DFT results

1. baddeleyite-type HfO2, vacancy–tin complex (V_O–Sn_Hf), charge 0, on the O site with 3 Hf at 2.04 to 2.14 Å, atom: Hf with 6 O at 2.02 to 2.16 Å, 2.2 Å from the defect: PBEsol ΔSCF on r²SCAN geometries (remark: such values missed their lab check, which had only other elements; the frozen core may make Hf's shifts 10 to 20% too large) Hf 4f core-level binding energy shift from the defect-free crystal 0.22 eV